Calculated properties

According to DFT (r2SCAN), Ga2HfO5 (C2/c) has a volume of 10.9 Å³ per atom.